Au2S in Pn-3m, (001) plane strained biaxially by -1% / GW (G₀W₀@PBE) / calculated band-gap energy: 2.4 eV